DFT (LDA) predicts that VTaNbC₃ [P-3m1] has a calculated VBM–CBM gap of 0.00 eV.
hybrid DFT (HSE06) gives VMoP₂ [Pmm2] (1 + 1 superlattice) a calculated VBM–CBM gap of 0.00 eV.
DFT (r2SCAN) gives Al₂B₃N₅ [Imm2] a calculated VBM–CBM gap of 3.75 eV.
r2SCAN+D3(BJ)-ATM gives Na₂In₂Se₃Te [C2] a calculated VBM–CBM gap of 1.91 eV.
DFT (LDA) predicts that MnFeB₂ [Amm2] (+3% biaxial strain in the (001) plane) has a calculated VBM–CBM gap of 0.00 eV.
DFT (r2SCAN) predicts that KRhS2 [R-3m] has a calculated VBM–CBM gap of 0.22 eV.
hybrid DFT (HSE06) gives Cs₂K₂BeAs₂ [R-3m] a calculated VBM–CBM gap of 1.37 eV.
DD-RSH-CAM gives NaLi2KI4 [I-42m] a calculated VBM–CBM gap of 6.51 eV.
B3PW91 gives Rb₂GeF₄Br₂ [I4/mmm] (+0.75% biaxial strain in the (100) plane) a calculated VBM–CBM gap of 5.64 eV.
PBEsol+SOC predicts that MnCo₅P [P4/mmm] has a calculated VBM–CBM gap of 0.00 eV.
hybrid DFT (HSE06) gives Mn₂OSe [Fdd2] a calculated VBM–CBM gap of 2.39 eV.
HISS predicts that Y₄Hf₃ZrPb₄ [C2/m] has a calculated VBM–CBM gap of 0.00 eV.
HSE03 predicts that Pb₂SiC₃ [P3m1] has a calculated VBM–CBM gap of 0.00 eV.
vdW-DF3-opt2 gives ZnCdO2 [P4/mmm] a calculated VBM–CBM gap of 0.00 eV.
hybrid DFT (HSE06) gives Sc2SiTe [R-3m] (-1% biaxial strain in the (10-10) plane) a calculated VBM–CBM gap of 0.00 eV.
DFT (r2SCAN) gives HgMg₃Te₃Se [R3m] a calculated VBM–CBM gap of 1.57 eV.
DD-r2SCANH+SOC gives HPbSeCl [C2/m] (+3% biaxial strain in the (001) plane) a calculated VBM–CBM gap of 2.76 eV.
DFT (PBEsol) gives InGaAl2P4 [I-4] a calculated VBM–CBM gap of 1.55 eV.
r2SCAN+SOC predicts that RuPt [P4/mmm] (on the lattice of FePt) has a calculated VBM–CBM gap of 0.00 eV.
hybrid DFT (HSE06) gives Ba₂BO₃Cl [P-3m1] a calculated VBM–CBM gap of 4.88 eV.
HSE06+D3(BJ) gives SnPtS₂Se₂ [P-3m1] (+2% biaxial strain in the (0001) plane) a calculated VBM–CBM gap of 0.29 eV.
DFT (PBEsol) predicts that W₂IrNi [Pmm2] (+3% uniaxial strain along [100]) has a calculated VBM–CBM gap of 0.00 eV.
DD-r2SCANH gives Hf₃Ge₃N₈ [R-3m] a calculated VBM–CBM gap of 2.66 eV.
DFT (PBEsol) predicts that Ca₃MgCdAl [I4/mmm] has a calculated VBM–CBM gap of 0.00 eV.